According to DFT (PBEsol), the (10-10) surface of Ti2Cu3Si [P63/mmc] (4.2 Å film) has a specific surface energy of 2.15 J/m2.
According to PET-OMAD-S (machine-learned potential), the (11-20) surface of SrZnSi [P63/mmc] (6.4 Å film) has a specific surface energy of 1.07 J/m2.
At the hybrid DFT (HSE06) level, the (100) surface of BaCaTe4 [P4/nbm] (3.4 Å film) shows a specific surface energy of 0.44 J/m2.
At the DFT (PBEsol) level, the (001) surface of PtPd2Cu [Cmcm] (7.6 Å film) shows a specific surface energy of 1.95 J/m2.
At the DFT (r2SCAN) level, the (11-20) surface of LaAuAsH [P3m1] (10.8 Å film) (remark: doubtful: it includes the strain energy of another functional's geometry) shows a specific surface energy of 0.71 J/m2.
At the DFT (r2SCAN) level, the (10-10) surface of CaAg2Ga [R-3m] (6.5 Å film) shows a specific surface energy of 0.84 J/m2.
According to PET-OMat-S (machine-learned potential), the (110) surface of Pt4Ag [C2/m] (7.8 Å film) has a specific surface energy of 1.71 J/m2.
At the r2SCAN+SOC level, the (010) surface of ordered Hg0.5Zn0.5S [Pna21] (7.9 Å film) (remark: doubtful: it includes the strain energy of another functional's geometry) shows a specific surface energy of 0.33 J/m2.